At the r2SCAN+SOC level, C20H26N4NiO8 (P-1) shows a spin splitting of the valence band of 0.00 meV, a valence-band spin-splitting constant of 0.00 eV Å, a conduction band spin-splitting energy of 0.00 meV and a spin-splitting strength α in the conduction band of 0.00 eV Å.

At the r²SCAN level, SrNi2In9 (P6/mmm) shows a mean net atomic charge of Sr from Bader analysis of 1.40 e, a mean net atomic charge of Ni from Bader analysis of -0.54 e and a mean net atomic charge of In from Bader analysis of -0.04 e.